Computed values

Calculations on Zr3I2Br4 (space group Cm) with DFT (r2SCAN) yield a me* of 0.70 m_e.
Calculations on In2Al2Sb2O7 (space group P-3m1) with DFT (r2SCAN) yield a me* of 0.56 m_e.
With r2SCAN+rVV10, we obtain for the lithium copper thorium iodide LiCuThI6 (space group R3) a me* of 2.74 m_e.
With DFT (r2SCAN), we obtain for the lead magnesium oxide Pb2MgO5 (space group Cmcm) a me* of 0.23 m_e.
With r2SCAN+rVV10, we obtain for Tl5Se2Cl (space group P4/ncc) a me* of 0.40 m_e.
Calculations on zirconium(II) bromide (ZrBr2) (space group P6_3/mmc) with DFT (r2SCAN) yield a me* of 0.65 m_e.
Calculations on BiAlTeO6 (space group P-31c) with DFT (r2SCAN) yield a me* of 0.51 m_e.
With DFT (r2SCAN), we obtain for PbSnI4 (space group P2/m) a me* of 0.38 m_e.